{"compound": "YScAlN3", "space_group": "P3m1, trigonal", "method": "PET-MAD-S 1.6 (machine-learned potential)", "shear modulus (Hill average) [GPa]": 121.5, "Young's modulus (Hill average) [GPa]": 300.0, "elastic constant C11 [GPa]": 356.5, "elastic constant C12 [GPa]": 124.5, "elastic constant C13 [GPa]": 78.65, "elastic constant C33 [GPa]": 422.2}